compound, symmetry, functional, result
C14H10Co2O10, P-1, r²SCAN+rVV10, energy of formation -0.48 eV/atom
TaZnGa2 intermetallic, P4/mmm, r2SCAN, "electrons per atom (filled shells, Ga 4p) 2.4; band centre from the Fermi level (filled shells, Ga 4p) -4.88 eV"